DFT results

compound  symmetry  system  functional  result
Nb2Ta  P4/mmm  -  DFT (PBEsol)  theoretical band gap 0.00 eV
Cu2AuPtPd  Cm  pressure: 10 GPa  vdW-DF3-opt1  volume 13.5 Å³/atom